Simulation summary

formula, symmetry, case, functional, remark, result
Tb3CuSnS7, P6_3, Mg_Tb, r2SCAN with HSE06 band edges, further charges may be stable, zero phonon line (electron capture at charge 0) 1.90 eV; relaxation energy (electron capture at charge 0) 0.27 eV; mean phonon energy (electron capture at charge 0) 33 meV; classical barrier to nonradiative capture (electron capture at charge 0) 2.40 eV; emission peak if radiative (electron capture at charge 0) 1.62 eV; emission width at 300 K (electron capture at charge 0) 0.30 eV
Ca3Si2As4, P2_1/c, "(141) facet, 3 Si termination above Si, from the bulk band edges", r2SCAN, -, ionization potential 4.34 eV
Ag2GeS3, Cmc2_1, "(110) facet, GeS2 termination above Ag, from the bulk band edges", HSE06, -, ionization potential 6.34 eV
Ba3SrNb2O9, P-3m1, "(01-11) surface, ending in Ba over O, from the bulk band edges", r2SCAN, -, electron affinity 0.61 eV